First-principles data

Compound & Space group & Case & Method & Remark & Result \\
\hline
ScAg5As & P4/mmm & +2% biaxial strain in the (001) plane & r²SCAN+SOC & - & density of states N(E) averaged over approximately EF ± 0.2 eV 0.469 states/eV per atom; energy relative to the unstrained structure 3.680 meV atom⁻¹; mean in-plane stress σ∥ (positive = tensile) 1.292 GPa \\
ScAg₂O₄ & I4₁/a, No. 88 & - & MACE-MPA-0 (machine-learned potential) & - & single-crystal elastic constant C44 39.63 GPa; polycrystalline Poisson's ratio ν (Hill average) 0.344; polycrystalline longitudinal sound velocity 5.654 km/s; transverse elastic wave velocity in the polycrystal 2.756 km/s; θD^el 405.1 K \\
TiV₂Mo & Fm-3m, No. 225 & - & LDA & without LO-TO splitting & ω_max(Γ) 262 cm-1 \\
Ti3N2O & C2/m & - & HSE12s & - & atomic volume 9.4 Å3/atom \\
IrPt₅ & C2/m, No. 12 & at a pressure of 16 GPa & r2SCAN & - & density of states N(E) averaged over approximately EF ± 0.2 eV 1.389 states/eV per atom; Hill shear modulus 105.8 GPa; E_VRH 289.8 GPa; polycrystalline Poisson's ratio ν (Hill average) 0.370; polycrystalline longitudinal sound velocity 4.774 km/s; transverse elastic wave velocity in the polycrystal 2.170 km/s \\
α-krypton difluoride & - & at a pressure of 1.5 GPa & rev-vdW-DF2 & doubtful & direction-averaged hole mass mh (harmonic mean) 2.637 mₑ \\
Cu₈SnGe & P422, No. 89 & uniaxial strain ∥ [110]: +0.5% & PBEsol+SOC & - & atomic volume 13.9 Å3/atom \\
KBiSSe & R3m, No. 160 & R3m ordered phase, 33% dissimilar pairs & PBEsol & - & calculated electronic band gap 1.25 eV \\
Mg₂Ge₂P₃As & Pm, No. 6 & P1 ordered phase, 58% dissimilar pairs & B1WC & doubtful: it includes the strain energy of another functional's geometry & relative energy vs. C2 ordering 86.61 meV atom⁻¹ \\
Ti3Ga & I4/mmm & - & PET-OMAD-S (machine-learned potential) & - & ΔHf -0.34 eV/atom \\
SrRuTeO₆ & P-31m, No. 162 & - & LDA & - & calculated electronic band gap 0.00 eV \\
Al2BN2As & P3m1 & - & r2SCAN & - & ΔHf -0.76 eV/atom \\